rhombohedral CGe$_5$HfSi$_4$Sn (space group R3, no. 146) by MACE-MPA-0 (machine-learned potential) (remark: doubtful: it relaxed to a cell whose proportions differ from the given one's by over 8%) => E$_{form}$ 0.26 eV atom⁻¹
CoAl5 (space group P-3m1) by DFT-PBEsol => density of states within about 0.2 eV of the Fermi energy 0.458 states/eV per atom, electron spin polarization in an energy window around E$_F$ -15.61 %, highest spin moment of any atom 0.614 μ_B